Simulation summary

Within PET-OMat-S (machine-learned potential), VHfSe4 (Cmmm) is found to have a V/N of 24 Å3/atom.
Within GFN1-xTB (tight binding), SnGeSi6 (R3m) (at 3 GPa) is found to have a V/N of 22 Å3/atom.